Simulation summary

optB86b-vdW gives the U2RhC2 (001) surface in I4/mmm (18.5 Å thick layer) (remark: doubtful: it includes the strain energy of another functional's geometry) a surface energy per unit area of 2.36 J/m^2. HSE12s gives the CaLaAgTe3 (001) surface in P2_1/m (9.5 Å thick layer) (remark: doubtful: it includes the strain energy of another functional's geometry) a surface energy per unit area of 0.22 J/m^2.